Simulation summary

Formula & Space group & System & Theory & Cell volume per atom [Å³/atom] \\
\hline
AgCu2In & P4/mmm & - & DFT (PBE) & 15.9 \\
SiGe & Pmma & periodic 2/2 multilayer & DFT (PBEsol) & 21.3 \\